{"compound": "Sc2Se3", "space_group": "C2/m", "system": "(010) surface, ScSe2-terminated, with Sc2Se2 beneath", "method": "r2SCAN meta-GGA", "change in distance of the outermost Se atoms from the slab midplane on relaxation [Å]": 0.07, "change in distance of the outermost Sc atoms from the slab midplane on relaxation [Å]": -0.33}
{"compound": "K6Si2OS6", "space_group": "P21/c", "system": "(11-1) surface, ending in half a plane of K over K, half a plane of K and S", "method": "r2SCAN+rVV10", "change in distance of the outermost K atoms from the slab midplane on relaxation [Å]": -0.69}
{"compound": "Cu2SrGeS4", "space_group": "P3221", "system": "(10-10) surface, S-terminated, with S and Sr beneath", "method": "r2SCAN meta-GGA", "change in distance of the outermost S atoms from the slab midplane on relaxation [Å]": -0.40}
{"compound": "Ni2VAl", "space_group": "Fm-3m", "system": "(110) surface, ending in Ni2VAl over Ni2VAl", "method": "r2SCAN meta-GGA", "change in distance of the outermost Ni atoms from the slab midplane on relaxation [Å]": -0.16, "change in distance of the outermost V atoms from the slab midplane on relaxation [Å]": -0.02, "change in distance of the outermost Al atoms from the slab midplane on relaxation [Å]": 0.08}
{"compound": "In6Bi", "space_group": "R-3", "system": "(10-10) surface, ending in In over In and In", "method": "r2SCAN meta-GGA", "change in distance of the outermost In atoms from the slab midplane on relaxation [Å]": -0.38}
{"compound": "Ti2Sr2O5", "space_group": "P4/mmm", "system": "(101) surface, terminated by a half layer of Sr, with TiO beneath", "method": "r2SCAN meta-GGA", "change in distance of the outermost Sr atoms from the slab midplane on relaxation [Å]": -0.29}
{"compound": "Cr5Ge3", "space_group": "I4/mcm", "system": "(110) surface, terminated by a half layer of Ge, with Cr2Ge beneath", "method": "r2SCAN meta-GGA", "change in distance of the outermost Ge atoms from the slab midplane on relaxation [Å]": 0.09}
{"compound": "orthorhombic V2C", "system": "(010) surface, V2C-terminated, with V2C beneath", "method": "r2SCAN meta-GGA", "change in distance of the outermost V atoms from the slab midplane on relaxation [Å]": -0.07, "change in distance of the outermost C atoms from the slab midplane on relaxation [Å]": -0.10}
{"compound": "Al5C3N", "space_group": "P63mc", "system": "(11-20) surface, Al5C3N-terminated, with Al5C3N beneath", "method": "r2SCAN meta-GGA", "change in distance of the outermost N atoms from the slab midplane on relaxation [Å]": -0.33}
{"compound": "SrCuO4", "space_group": "P-1", "system": "(011) surface, O-terminated, with SrO beneath", "method": "r2SCAN meta-GGA", "change in distance of the outermost O atoms from the slab midplane on relaxation [Å]": 0.34}
{"compound": "Y5Rh2In4", "space_group": "Pbam", "system": "(010) surface, ending in half a plane of Y over In", "method": "r2SCAN meta-GGA", "change in distance of the outermost Y atoms from the slab midplane on relaxation [Å]": -0.22}
{"compound": "6H-FeBaO3", "system": "(0001) surface, terminated by a half layer of Fe, with 3 O beneath", "method": "r2SCAN meta-GGA", "change in distance of the outermost Fe atoms from the slab midplane on relaxation [Å]": -0.42}
{"compound": "Pt2Ca2Ge", "space_group": "C2/c", "system": "(001) surface, terminated by a half layer of Ge, with Ca beneath", "method": "r2SCAN meta-GGA", "change in distance of the outermost Ge atoms from the slab midplane on relaxation [Å]": -0.23}
{"compound": "Nd2(C2O4)3·6H2O", "space_group": "P-1", "system": "(001) surface, H-terminated, with CO beneath", "method": "r2SCAN+rVV10", "change in distance of the outermost H atoms from the slab midplane on relaxation [Å]": -1.66}
{"compound": "RuY3", "space_group": "Pnma", "system": "(001) surface, terminated by 2 Y, with Y beneath", "method": "r2SCAN meta-GGA", "change in distance of the outermost Y atoms from the slab midplane on relaxation [Å]": -0.04}
{"compound": "Ru2O5", "space_group": "C2/c", "system": "(001) surface, ending in O over O", "method": "r2SCAN meta-GGA", "change in distance of the outermost O atoms from the slab midplane on relaxation [Å]": 0.11}
{"compound": "CoZr2P", "space_group": "P21/m", "system": "(10-1) surface, terminated by 2 Zr, with CoP beneath", "method": "r2SCAN meta-GGA", "change in distance of the outermost Zr atoms from the slab midplane on relaxation [Å]": -0.10}
{"compound": "Ni2Mg2La", "space_group": "C2/m", "system": "(100) surface, terminated by a half layer of La, with Mg beneath", "method": "r2SCAN meta-GGA", "change in distance of the outermost La atoms from the slab midplane on relaxation [Å]": -0.37}
{"compound": "Ta2Mn3S8", "space_group": "Pbam", "system": "(010) surface, S-terminated, with Mn and S beneath", "method": "r2SCAN meta-GGA", "change in distance of the outermost S atoms from the slab midplane on relaxation [Å]": -0.01}
{"compound": "inverse spinel Fe3O4", "system": "(100) surface, terminated by a half layer of Fe, with Fe2O4 beneath", "method": "r2SCAN meta-GGA", "change in distance of the outermost Fe atoms from the slab midplane on relaxation [Å]": -0.89}
{"compound": "La3Sn", "space_group": "Pm-3m", "system": "(110) surface, ending in half a plane of LaSn over 2 La", "method": "r2SCAN meta-GGA", "change in distance of the outermost Sn atoms from the slab midplane on relaxation [Å]": -0.35, "change in distance of the outermost La atoms from the slab midplane on relaxation [Å]": -0.10}
{"compound": "CrScC2", "space_group": "P63/mmc", "system": "(10-12) surface, C-terminated, with Cr beneath", "method": "r2SCAN meta-GGA", "change in distance of the outermost C atoms from the slab midplane on relaxation [Å]": -0.29}
{"compound": "FeCaOSe", "space_group": "Pnma", "system": "(013) surface, O-terminated, with Fe beneath", "method": "r2SCAN meta-GGA", "change in distance of the outermost O atoms from the slab midplane on relaxation [Å]": -0.37}
{"compound": "KErTe2", "space_group": "R-3m", "system": "(10-14) surface, ending in Te over KEr", "method": "r2SCAN+rVV10", "change in distance of the outermost Te atoms from the slab midplane on relaxation [Å]": 0.07}
{"compound": "K2NdP2S7", "space_group": "P21/c", "system": "(001) surface, ending in S over S and K", "method": "r2SCAN+rVV10", "change in distance of the outermost S atoms from the slab midplane on relaxation [Å]": 0.10}
{"compound": "Sr3MgRh3", "space_group": "Cmcm", "system": "(100) surface, ending in Sr3MgRh3 over Sr3MgRh3", "method": "r2SCAN meta-GGA", "change in distance of the outermost Mg atoms from the slab midplane on relaxation [Å]": -0.13}
{"compound": "brookite TiO2", "system": "(021) surface, terminated by 2 O, with Ti2O beneath", "method": "r2SCAN meta-GGA", "change in distance of the outermost O atoms from the slab midplane on relaxation [Å]": -0.05}
{"compound": "Sc6AsS4", "space_group": "Cmcm", "system": "(130) surface, terminated by a half layer of ScAs, with Sc beneath", "method": "r2SCAN meta-GGA", "change in distance of the outermost As atoms from the slab midplane on relaxation [Å]": 0.01, "change in distance of the outermost Sc atoms from the slab midplane on relaxation [Å]": -0.28}
{"compound": "Sc2S", "space_group": "P4/nmm", "system": "(100) surface, Sc2S-terminated, with Sc2S beneath", "method": "r2SCAN meta-GGA", "change in distance of the outermost Sc atoms from the slab midplane on relaxation [Å]": -0.16, "change in distance of the outermost S atoms from the slab midplane on relaxation [Å]": 0.10}
{"compound": "CoTiP", "space_group": "Pnma", "system": "(210) surface, P-terminated, with Ti beneath", "method": "r2SCAN meta-GGA", "change in distance of the outermost P atoms from the slab midplane on relaxation [Å]": 0.03}
{"compound": "RbSm(CO3)2", "space_group": "C2/c", "system": "(110) surface, ending in O over Rb", "method": "r2SCAN meta-GGA", "change in distance of the outermost O atoms from the slab midplane on relaxation [Å]": -0.09}
{"compound": "W5Si3", "space_group": "I4/mcm", "system": "(110) surface, ending in half a plane of Si over 2 W", "method": "r2SCAN meta-GGA", "change in distance of the outermost Si atoms from the slab midplane on relaxation [Å]": -0.01}